crystal; symmetry; method; result; measured
CoKBr3; P6_3/mmc, hexagonal; r2SCAN+rVV10; formation energy from the elements -1.2 eV/atom; -
stannite Cu2ZnSiTe4; I-42m; HSEsol; formation energy from the elements -0.3 eV/atom; -
Nb4BeB3; Pmm2; DFT-r2SCAN; "ρ_calc 7.26 g/cm³; formation energy ΔEcp relative to the most competing phases -3 meV atom⁻¹; atomization energy per atom 6.73 eV/atom; density of states at the Fermi energy 0.24 per eV per atom"; -
ZnLa2N2I2; I-4m2, tetragonal; r2SCANh; cell volume per atom 25 A^3/atom; -
Au3Ac3As4; I-43d, cubic; r2SCAN+rVV10; "ρ_calc 10.33 g/cm³; formation energy ΔEcp relative to the most competing phases 58 meV atom⁻¹; atomization energy per atom 4.55 eV/atom"; -
Be4MoTi; F-43m, cubic; DFT-r2SCAN; "shear modulus of elasticity 115 GPa; E 280 GPa"; -
BaPtO3; P63mc; DFT-r2SCAN; "ρ_calc 8.07 g/cm³; formation energy ΔEcp relative to the most competing phases 23 meV atom⁻¹; atomization energy per atom 4.94 eV/atom"; -
lithium aluminium oxide; P2/m, monoclinic; DFT-r2SCAN; "ρ_calc 3.52 g/cm³; formation energy ΔEcp relative to the most competing phases 49 meV atom⁻¹; atomization energy per atom 5.63 eV/atom"; LiAlO2 (γ, P41212): density 2.55 g/cm³